Computed values

According to WC, a Mg substitutional on Ca in monoclinic AuCaSrN (P2_1/m, No. 11) (on 1 of 8 sublattice sites) (remark: doubtful: it includes the strain energy of another functional's geometry) has a substitution energy of 0.60 eV.
According to DFT (r2SCAN), NaBaHgBi (F-43m) has a theoretical band gap of 1.00 eV.
At the DFT (r2SCAN) level, a Zn substitutional on Fe (site 2 of 3) in monoclinic NiFe5Hf6 (C2/m, No. 12) (on 1 of 10 sublattice sites) (remark: doubtful: the cells may be in different spin or electronic states, so their differences needn't come from the stated change) shows a density of states within about 0.4 eV of the Fermi level of 0.617 states/eV per atom and a net spin moment of the cell of 4.958 μB.
At the DFT-PBEsol level, orthorhombic PtVB (Cmcm, No. 63) shows a bulk modulus of 268 GPa.
At the optB88-vdW level, a B substitutional on Cu in orthorhombic Cu2La2O5 (Pbam, No. 55) (on 1 of 8 sublattice sites) shows a density of states within about 0.4 eV of the Fermi level of 0.172 states/eV per atom.
At the DFT (r2SCAN) level, monoclinic BiAgCa2Se4 (P2/m, No. 10) shows a lattice constant a of 7.187 Å, a lattice constant b of 4.204 Å and a lattice constant c of 7.266 Å.
At the HSEsol level, the (100) surface of BaSr2RhO5 (Immm) (7.6 Å film) (remark: doubtful: this k-mesh is coarse for a metal) shows an ionization potential of 3.87 eV.
At the DFT (r2SCAN) level, monoclinic ordered TlBr0.8I0.2 (C2/m, No. 12) shows a volume of 38.4 Å³ per atom.
According to DFT (r2SCAN), cubic ordered Cr6Al0.5Ga0.5Ge (Fm-3, No. 202) has a volume of 11.7 Å³ per atom.
At the MACE-MPA-0 (machine-learned potential) level, orthorhombic ZnTi2O (Cmcm, No. 63) shows a shear modulus (Hill average) of 71.84 GPa, a Young's modulus (Hill average) of 185.7 GPa, a Poisson's ratio (Hill average) of 0.292, a longitudinal speed of sound in a polycrystal of 6.481 km/s, a transverse speed of sound in a polycrystal of 3.510 km/s and an elastic Debye temperature of 501.0 K.
At the optB88-vdW level, a (101) film of Mg2HfZn3 (about 12 Å thick ({310} on the underlying cubic axes), with Ca for the outermost Mg) shows a work function of 2.41 eV.
At the DFT-PBEsol level, a Zn substitutional on Cu in cubic InCu4Sc (F-43m, No. 216) (on 1 of 16 sublattice sites) shows a substitution energy of 0.17 eV.
At the DFT (r2SCAN) level, a neutral Ag vacancy (3-fold site) in Ag5Pb2O6 (P-31m) (26-atom cell) shows a mean outward shift of the defect site's first shell of neighbours of 0.082 Å and a largest shift of a host atom of 0.083 Å.
At the DFT-PBEsol level, a neutral W vacancy (next to 3 S and 3 Se) in monoclinic ordered W0.4Mo0.6S1.2Se0.8 (Cm, No. 8) (30-atom simulation cell) shows a largest spin moment on one atom of 0.000 μB.
According to DFT (r2SCAN), neutral interstitial Ru in monoclinic Al6Ru5 (C2/m, No. 12) (33-site supercell, μ_Al at the Al-rich limit) has a defect formation energy of -0.05 eV.
According to DD-r²SCANH, K substituting for Sr in SrHfO3 (Pnma) (1 in 8) has a net spin moment of the cell of 1 μB and a largest spin moment on one atom of 0.126 μB.